DFT results

attack of OH⁻ on Si(OH)3-C(SiH3)3 (a cluster representing SiC or SiCO) with Si–C cleavage in water, 3 additional explicit water molecules, 1 M etchant, associative mechanism by ωB97M-V/SMD//B3LYP-D4 (remark: this method missed its lab check; the change with temperature is unreliable) -> Gibbs free energy barrier at 80 °C (largest rise from the reactants or any preceding minimum) 63.4 kJ/mol, log₁₀(k_TST/s⁻¹) per bond (80 °C, [etchant] = 1 M) 3.5
attack by HF(aq) on the SiON model cluster Si(OSiH3)2(OH)-NHSiH3 with rupture of the Si–N bond, 3 additional explicit water molecules, 1 M etchant, associative mechanism by ωB97M-V/SMD//B3LYP-D4 (remark: this method missed its lab check; the change with temperature is unreliable; ωB97M-V's Si-N barriers are far below those from measured etch rates) -> Gibbs free energy barrier at 80 °C (largest rise from the reactants or any preceding minimum) 65.3 kJ/mol, log₁₀(k_TST/s⁻¹) per bond (80 °C, [etchant] = 1 M) 3.2
the aqueous cleavage of the Si-O bond of SiF3-OSiH3 (a cluster model of SiO2) by water, 3 further explicit waters, in pure water, associative path by ωB97M-V/SMD//B3LYP-D4 (remark: this method missed its lab check; the change with temperature is unreliable) -> Gibbs free energy barrier at 80 °C (largest rise from the reactants or any preceding minimum) 36.1 kJ/mol, decadic logarithm of the Eyring–Polanyi rate per bond in s⁻¹ at 80 °C in neat water 7.5, Gibbs free energy barrier at 160 °C (largest rise from the reactants or any preceding minimum) 48.5 kJ/mol, decadic logarithm of the Eyring–Polanyi rate per bond in s⁻¹ at 160 °C in neat water 7.1
Ga–Sb bond cleavage in Ga(OH)2(H2O)-SbH2 (a cluster model of GaSb) by H3PO4 in aqueous solution, 3 additional explicit H₂O, etchant at 1 mol L⁻¹, path starting with binding of the new group at the metal center by ωB97M-V/SMD//B3LYP-D4 (remark: this method missed its lab check; the change with temperature is unreliable; the metal has fewer neighbors than in many solids, so may react far more easily than its film; the metal may hold too few waters; ωB97M-V's barriers on metals are below measured ones) -> Gibbs free energy barrier at 80 °C (largest rise from the reactants or any preceding minimum) 92.2 kJ/mol, log₁₀(k_TST/s⁻¹) per bond (80 °C, [etchant] = 1 M) -0.8, Gibbs free energy barrier at 160 °C (largest rise from the reactants or any preceding minimum) 94.6 kJ/mol, log₁₀(k_TST/s⁻¹) per bond (160 °C, [etchant] = 1 M) 1.6
cleavage of the Ta-N bond by aqueous F⁻ in the TaO(OH)2-NHTaO(OH)2 cluster model of an oxidized Ta nitride surface, 3 additional explicit H₂O, etchant at 1 mol L⁻¹, path starting with binding of the new group at the metal center by ωB97M-V/SMD//B3LYP-D4 (remark: this method missed its lab check; the change with temperature is unreliable; the metal has fewer neighbors than in many solids, so may react far more easily than its film; the metal may hold too few waters; ωB97M-V's barriers on metals are below measured ones; forms with a further bridge, which can be much lower, were left out) -> Gibbs free energy barrier at 80 °C (largest rise from the reactants or any preceding minimum) 50.3 kJ/mol, log₁₀(k_TST/s⁻¹) per bond (80 °C, [etchant] = 1 M) 5.4
Hf–O bond cleavage in Hf(OH)3-OHf(OH)3 (a cluster model of HfO2) by HF together with H3O⁺ in aqueous solution, 3 extra explicit H2O, [preassociated etchant] = 1 M, via initial coordination of the entering group to the metal by ωB97M-V/SMD//B3LYP-D4 (remark: this method missed its lab check; the change with temperature is unreliable; the metal has fewer neighbors than in many solids, so may react far more easily than its film; the metal may hold too few waters; ωB97M-V's barriers on metals are below measured ones; forms with a further bridge, which can be much lower, were left out) -> Gibbs free energy barrier at 80 °C (largest rise from the reactants or any preceding minimum) 68.4 kJ/mol, per-bond log10 TST rate (rate in s⁻¹) for 1 M preassociated etchant at T = 80 °C 2.7
rupture of the Si–Si bond in Si(SiH3)(OH)2-SiH3 (a cluster representing silicon) by hydrolysis in aqueous medium with H3PO4 as promoter, 3 additional explicit water molecules, 1 M etchant, direct pathway without adduct formation by ωB97M-V/SMD//B3LYP-D4 (remark: this method missed its lab check; the change with temperature is unreliable) -> Gibbs free energy barrier at 80 °C (largest rise from the reactants or any preceding minimum) 104.5 kJ/mol, log₁₀(k_TST/s⁻¹) per bond (80 °C, [etchant] = 1 M) -2.6, Gibbs free energy barrier at 160 °C (largest rise from the reactants or any preceding minimum) 120.8 kJ/mol, log₁₀(k_TST/s⁻¹) per bond (160 °C, [etchant] = 1 M) -1.6
aqueous cleavage of the Si-C bond of SiF-CH2 at a corner of the cage Si4(CH2)6, whose other corners bear H (a cluster model of SiC) by F⁻, 3 additional explicit water molecules, 1 M etchant, associative mechanism by ωB97M-V/SMD//B3LYP-D4 (remark: this method missed its lab check; the change with temperature is unreliable) -> Gibbs free energy barrier at 80 °C (largest rise from the reactants or any preceding minimum) 174.8 kJ/mol, log₁₀(k_TST/s⁻¹) per bond (80 °C, [etchant] = 1 M) -13.0